Calculated properties

DFT-PBEsol gives a neutral Vac_{Cu} center in AlGaCu2O4 (P-3m1) (32 atoms per supercell) an average outward displacement of the defect's nearest neighbors of 0.044 Å and a largest atomic shift in the host crystal of 0.049 Å.
DFT-PBEsol predicts that the (010) surface of Ni2GeSi (Pmc21) (thickness t = 5.6 Å) has an E_surf of 2.21 J/m^2.
PBE+D3(BJ) predicts that a Fe_{Ga} center (site 1 of 4) in delta-GaSe (P63mc) (4.17% Fe-doped) has a cell parameter a of 3.786 Å, a unit cell dimension c of 31.58 Å, a mean distance between the dopant and its 4 nearest neighbours of 2.405 Å and a ΔV_atom/V_atom of -0.618 %.
DFT-PBE gives the (010) surface of Cd3SSeTe (Imm2) (8.9 Å film) an EA of 4.28 eV.
DFT-PBEsol predicts that the (10-10) surface of CuAl (R-3m) (thickness t = 6.4 Å) has a work function φ of 4.35 eV.
r2SCAN+D3(BJ) gives a sheet of NbMoS4 (Cm) (2 layers) a cleaving energy of 0.52 J/m^2.
DFT (LDA) predicts that a sheet of In5GaSe6 (Cm) (2 layers) (remark: doubtful) has an EA of 4.89 eV.
PBE+D3(BJ) predicts that ZrNBr (Pmmn) has a theoretical band-gap energy of 1.81 eV.